DFT results

At the rev-vdW-DF2 level, W$_4$SSe$_7$ (Cm) shows a hole effective mass (harmonic mean over directions) of 0.879 m₀.
At the DFT-PBE level, Al5Sb4As (I-4) shows a hole effective mass (harmonic mean over directions) of 0.175 m₀.
According to DFT-PBEsol, Mg2GeO2Se2 (Cm) has a hole effective mass (harmonic mean over directions) of 1.173 m₀.
At the DFT-PBE level, WTiAgNaO$_6$ (R3) (remark: doubtful) shows a hole effective mass (harmonic mean over directions) of 1.778 m₀.